Simulation summary

Task: estimate the r2SCAN result for the (100) facet of monoclinic Ca8PbZn7O16 (Cm).
Answer: surface energy γ 0.7 J m-2

Task: estimate the r²SCAN+rVV10 result for the (110) surface of LuSb15Br48 (Cm).
Answer: surface energy γ 0.2 J m-2

Q: What does r2SCAN give for the (100) facet of pyrochlore Bi2Pt2O7?
A: The surface energy γ is 1.1 J m-2.

Task: estimate the r²SCAN+rVV10 result for the (118) facet of tetragonal CsI2 (I4/mmm).
Answer: surface energy γ 0.2 J m-2

Task: estimate the r2SCAN result for the (11-1) surface of La12Ga20O47Se (P1).
Answer: surface energy γ 1.1 J m-2

Q: What does r²SCAN+rVV10 give for the (201) facet of orthorhombic BiInTe (Pnma) (remark: may be polar)?
A: The surface energy γ is 0.5 J m-2.

Q: What does r2SCAN give for the (100) facet of cubic Lu3TlC (Pm-3m)?
A: The surface energy γ is 1.4 J m-2.

Q: What does r2SCAN give for the (101) facet of orthorhombic La3SbO7 (Cmcm)?
A: The surface energy γ is 1.0 J m-2.

Task: estimate the r2SCAN result for the (100) facet of tetragonal Co2MnGe (P4/mmm).
Answer: surface energy γ 2.0 J m-2

Task: estimate the r²SCAN+rVV10 result for the (100) facet of orthorhombic Ba2Sc2O5 (Pbam).
Answer: surface energy γ 1.1 J m-2

Task: estimate the r²SCAN+rVV10 result for the (100) facet of CaFe2O4-type CaGa2O4.
Answer: surface energy γ 1.6 J m-2

Task: estimate the r²SCAN+rVV10 result for the (20-21) facet of hexagonal Y2InSe (P63/mmc).
Answer: surface energy γ 1.0 J m-2